Q: What does r2SCAN+U give for Li4Fe3Cr3Sb2O16 (Cm, No. 8)?
A: The incompressibility is 156 GPa.

Task: estimate the r2SCAN result for RbDyMgSe3 (Cmcm, No. 63).
Answer: incompressibility 25 GPa

Q: What does PBEsol give for Ni13In9 (C2/m)?
A: The incompressibility is 145 GPa.

Task: estimate the r2SCAN+rVV10 result for Ca4ZnO5 (R-3m).
Answer: incompressibility 131 GPa

Task: estimate the LDA result for CaY5 (Cm).
Answer: incompressibility 39 GPa

Task: estimate the r2SCAN result for Ba2B2O5 (P21/c, No. 14).
Answer: incompressibility 66 GPa

Q: What does r2SCAN give for Ag16Zn8MoSi7O32 (P1, No. 1)?
A: The incompressibility is 97 GPa.

Q: What does r2SCAN give for CoPt15Se16 (Fmmm)?
A: The incompressibility is 115 GPa.

Q: What does r2SCAN give for YNiAl5 (P4/mmm, No. 123)?
A: The incompressibility is 97 GPa.

Task: estimate the r2SCAN result for ZrAuZn4 (P6/mmm, No. 191).
Answer: incompressibility 117 GPa

Q: What does r2SCAN give for Zr7GeV16O56 (R-3)?
A: The incompressibility is 23 GPa.

Q: What does r2SCAN give for Ta5Ru6Rh (Immm)?
A: The incompressibility is 274 GPa.

Task: estimate the r2SCAN+U result for CsCu(SO4)2 (C2/m, No. 12).
Answer: incompressibility 36 GPa

Q: What does r2SCAN+rVV10 give for Sr4Se3S (R-3m)?
A: The incompressibility is 48 GPa.

Q: What does r2SCAN give for Sc3RuSi3 (Pnma, No. 62)?
A: The incompressibility is 127 GPa.

Task: estimate the r2SCAN result for Y8Sc23TcO48 (P2, No. 3).
Answer: incompressibility 176 GPa

Task: estimate the r2SCAN result for LaRhO3 (Cmcm, No. 63).
Answer: incompressibility 194 GPa

Q: What does r2SCAN+rVV10 give for Dy3S2Cl5 (Pnma)?
A: The incompressibility is 60 GPa.

Q: What does r2SCAN give for Ca3MgO4 (Pm-3m, No. 221)?
A: The incompressibility is 125 GPa.

Q: What does PBEsol give for V5Si4 (P41212, No. 92)?
A: The incompressibility is 191 GPa.

Q: What does r2SCAN give for Y3U2O10 (C2/m, No. 12)?
A: The incompressibility is 193 GPa.

Task: estimate the r2SCAN+rVV10 result for Ag7Sn3 (C2/m, No. 12).
Answer: incompressibility 91 GPa

Q: What does r2SCAN give for Ba2IrO6 (Fm-3m, No. 225)?
A: The incompressibility is 64 GPa.

Task: estimate the r2SCAN+rVV10 result for YIn2Te4 (R-3m, No. 166).
Answer: incompressibility 30 GPa